DFT results

| Compound | Space group | Functional | Result |
|---|---|---|---|
| triclinic cesium tin selenide (CsSnSe₃) | P1̄ | GW (G0W0@r²SCAN) | theoretical smallest valence-to-conduction band separation at the same k-point 2.52 eV; quasi-particle pole strength at the valence band top 0.75; spectral weight of the quasiparticle peak at the CBM 0.78; bandgap calculated with spin–orbit coupling (SOC) 2.23 eV; theoretical direct band gap with SOC 2.49 eV |
| orthorhombic Fe-Rh-Ir compound Fe₃Rh₃Ir₂ | Pmmm | r2SCAN | net magnetization 0.0 μB/atom |